Calculated properties

formula	symmetry	functional	result
Ag2In2TeS3	C2	r2SCAN meta-GGA	ΔE_f -0.51 eV/atom
PbLu2S4	Pnma	r2SCAN+rVV10, averaged at 300 K	avg. m_h* 1.22 m_0
Hf3MoZn2	P-3m1	r2SCAN meta-GGA	ρ_ph(300 K) along the best-conducting direction (r2SCAN) 50.17 μΩ·cm; ratio of the largest to the smallest principal resistivity calculated with r2SCAN 1.02; electrical resistivity due to phonon scattering at 77 K, calculated with Ziman's formula and the r2SCAN functional 9.03 μΩ·cm; temperature coefficient of resistivity (TCR) due to electron-phonon scattering at 300 K 0.353 % per K; electron transport lifetime τ_tr at 300 K (Drude model, r2SCAN) 9.0 fs; unscreened plasma frequency ω_p from the r²SCAN functional 3.27 eV
Ti4VN4	I4/m	r2SCAN meta-GGA	mean atomic volume 10.3 Å³ per atom
PtSiSb	Pbca	HSE06 hybrid DFT	minimum vertical separation between the two lowest conduction bands near the CBM (HSE06, up to 5 eV) 0.00 eV
tricalcium silicate	P6_3mc	DD-RSH-CAM	theoretical energy band gap 6.22 eV
SrTa4O11	P6_322	r2SCAN+rVV10	ΔE_f -3.26 eV/atom
NaGdCu6O8	Pm-3	r2SCAN+U	incompressibility 161 GPa
CaNb2O4	Pbcm	PBE0	theoretical E_g (direct) 3.08 eV; theoretical fundamental gap including spin–orbit effects 2.76 eV; ρ 5.53 g/cc; formation energy ΔE_cp relative to the most competing phases -98 meV atom⁻¹
Li2MnV(PO4)2	P21/m	HSE06 hybrid DFT	theoretical E_g (direct) 3.90 eV
sulvanite-type Cu3NbTe4	-	r2SCAN meta-GGA	incompressibility 34 GPa
Ba2HgI6	P2_1/c	r2SCAN+rVV10	ρ 5.58 g/cc; formation energy ΔE_cp relative to the most competing phases 14 meV atom⁻¹; E_coh 3.04 eV/atom
Ti4TaN5	I4/m	anisotropic Eliashberg theory in r2SCAN	superconducting transition temperature from anisotropic Eliashberg theory with the r2SCAN functional 15.2 K
Mg3CdSe4	P-43m	AMSET without the carriers' screening of phonons (r2SCAN's bands fitted to HSE06's, with spin-orbit coupling)	relative contribution of polar optical phonons to hole scattering in the pure crystal at 600 K 90 %; ratio of the maximum p-type power factor along the best axis to the worst-axis power factor at the same carrier concentration (AMSET, 600 K) 1.0; peak thermoelectric power factor (PF) for holes along the most favorable axis calculated with AMSET at 600 K 7.6 μW/(cm K²); AMSET electrical conductivity at 600 K for a hole concentration of 10¹⁹ cm⁻³ 6 S/cm; AMSET carrier mobility at a p-type doping level of 10¹⁹ cm⁻³ and T = 600 K 4 cm² V⁻¹ s⁻¹
Cu3VSe2S2	Cmm2	r2SCAN meta-GGA	lightest principal electron mass 1.96 m_0; m*_e along the heaviest axis 2.31 m_0; energy separation to the next conduction band at the CBM 0.28 eV; minimum energy separation to the next conduction band for states near the CBM 0.08 eV; energy separation between the CBM and the opposite-spin conduction band edge 0.00 eV; lowest hole effective mass in any crystal direction 0.80 m_0
CsCuZrSe3	Cmcm	DD-r2SCANH with spin-orbit coupling	DD-r²SCANH direct–fundamental gap difference E_g,dir − E_g 0.00 eV